Simulation summary

1. gas-phase dissociative ionization e⁻ + Sc(NEtMe)2(OH) → Sc(NEtMe)2⁺ (rearranged) + OH + 2 e⁻: r2SCAN-D4//ωB97X-D3(BJ) (remark: not checked against measurements) thermochemical threshold E_th(0 K) 10.18 eV
2. MgZnSe2 (P-4m2), substitutional Nb on the Zn site (Nb_{Zn}), an ordered alloy, in the growth that favours it most, with chemical potentials relative to the elements of -0.41 eV for Nb and -0.16 eV for Zn: r2SCAN+rVV10 with HSE06 band edges (remark: not checked against measurements) defect formation energy of the +2 charge state for E_F at the valence band edge -0.53 eV, defect formation energy of the +1 charge state for E_F at the valence band edge 0.28 eV, defect formation energy of the 0 charge state for E_F at the valence band edge 2.75 eV, defect formation energy of the -1 charge state for E_F at the valence band edge 5.95 eV, energy of defect formation with the Fermi level at the gap centre 1.75 eV